crystal; symmetry; method; result
Ag4SiO4; #86; HSE06; calculated minimum direct band gap 2.40 eV
Tl3AgSe2; #14; HSE06; "calculated minimum direct band gap 0.73 eV; calculated E_gap with SO coupling 0.45 eV"